When 6H-perovskite Ir₂NiBa₃O₉ is calculated with r²SCAN, with independent particles, the Im(ñ) of the film at 248 nm is 1.06 and the thin-film refractive index (n) at λ = 248 nm is 2.62.
We ran r²SCAN, with independent particles on CoV [Fd3̄m, No. 227] and found that its Im(ñ) of the film at 248 nm is 3.22 and its thin-film refractive index (n) at λ = 248 nm is 1.46.
When ZnIrHf [Cmcm, No. 63] is calculated with r²SCAN, with independent particles, the Im(ñ) of the film at 248 nm is 2.40 and the thin-film refractive index (n) at λ = 248 nm is 2.34.
When InNi₆Cr [P4/mmm, No. 123] is calculated with r²SCAN, with independent particles, the Im(ñ) of the film at 248 nm is 1.88 and the thin-film refractive index (n) at λ = 248 nm is 1.64.
We ran r²SCAN, with independent particles on Fe4Pt [I4/m] and found that its Im(ñ) of the film at 248 nm is 2.33 and its thin-film refractive index (n) at λ = 248 nm is 1.38.
We ran r²SCAN, with independent particles on hexagonal iron monogermanide [P6/mmm, No. 191] and found that its Im(ñ) of the film at 248 nm is 2.67 and its thin-film refractive index (n) at λ = 248 nm is 2.32.
When FeSb₂O₆ [P4₂/mnm, No. 136] is calculated with r²SCAN, with independent particles, the Im(ñ) of the film at 248 nm is 0.63 and the thin-film refractive index (n) at λ = 248 nm is 2.19.
We ran r²SCAN with the gap of HSE06, with independent particles on SnPtS [P2₁3, No. 198] and found that its Im(ñ) of the film at 248 nm is 2.35 and its thin-film refractive index (n) at λ = 248 nm is 2.16.
We ran r²SCAN, with independent particles on AlV₆Ge [Pm3̄, No. 200] and found that its Im(ñ) of the film at 248 nm is 2.55 and its thin-film refractive index (n) at λ = 248 nm is 1.85.
We ran r²SCAN, with independent particles on Sr2Au5Zn5 [Pmmm] and found that its Im(ñ) of the film at 248 nm is 1.74 and its thin-film refractive index (n) at λ = 248 nm is 1.55.
When Ni₂Fe₅ [I4/mmm, No. 139] is calculated with r²SCAN, with independent particles, the Im(ñ) of the film at 248 nm is 2.49 and the thin-film refractive index (n) at λ = 248 nm is 1.24.
We ran r²SCAN, with independent particles on RhYSi [Pnma, No. 62] and found that its Im(ñ) of the film at 248 nm is 1.79 and its thin-film refractive index (n) at λ = 248 nm is 2.10.